LuAgTe2 (P3m1, no. 156) (temperature: 300, bands: hse06, carriers: electrons, doping: 19) was studied in phonons at Γ and the response to a field (r2SCAN+rVV10), where its static permittivity, as AMSET was given it equals 15.2 and its polar phonon's effective energy equals 19 meV.

CaTe (calcium monotelluride) (P63/mmc, no. 194) (non-spin-polarized) was studied in r2SCAN+rVV10, where its density equals 3.54 g/cm³ and its cohesive energy equals 4.10 eV/atom. In the lab, CaTe (B1, Fm-3m) shows a density of 4.33 g/cm³. In the lab, CaTe (Fm-3m) shows a cohesive energy of 662 kJ/mol (heats of formation).

Within r2SCAN+rVV10, I2O5 (P21/c) is found to have a change of the mean refractive index with pressure of 42.12 10⁻³ per GPa, a largest stress-optic coefficient of 47.21 per TPa, a largest acousto-optic figure of merit for longitudinal sound of 178.4 10⁻¹⁵ s³/kg and a largest Brillouin figure n⁷p²/ρv of 1907.2 10⁻⁹ m² s/kg.

K2NiTe (Cmcm, no. 63) was studied in HSE06, where its calculated least direct gap equals 1.06 eV.

Na3AuSe2 (R-3c, no. 167) was studied in r2SCAN, where its electronic permittivity equals 4.47.

Within a learned potential, which relaxed it where DFT didn't, MgRhPdPb (F-43m, no. 216) is found to have a volume, as a learned potential alone relaxes it of 16.51 Å³ per atom, a formation energy, as a learned potential alone relaxes it of -0.409 eV per atom and an energy above rivals, as a learned potential alone relaxes it of 48 meV per atom.

Within r2SCAN, CsScTe3 (Cmcm, no. 63) is found to have a volume of 39 Å³ per atom.

Within r2SCAN, ZrCuGe2 (P4/nmm) is found to have an energy of formation of -0.5 eV per atom.